First-principles data

r2SCAN+rVV10 predicts that C8H8Br2O6 (No. 14) has a distance to the next valence band of 0.00 eV.